First-principles data

* Co-doped Ir Σ5 (210)[001] symmetric tilt grain boundary (fcc), 1 solute atom per 0.83 nm²: GGA-PBEsol (remark: the same calculation in r2SCAN missed its lab check) segregation energy at the most stable site, relative to a substitutional site in bulk Ir (negative = favorable segregation) -0.21 eV